First-principles data

compound	space group	method	n-type DOS effective mass [m_0]	CB effective density of states at 300 K [cm⁻³]	energy offset of the next same-spin conduction band [eV]	effective mass (holes) [m_0]	m_dh* [m_0]	N_V (300 K) [cm⁻³]
Tl2NbBr4Cl2	C2/m	r2SCAN+rVV10	5.2	3e+20	0.03	4.1	6.0	3.6e+20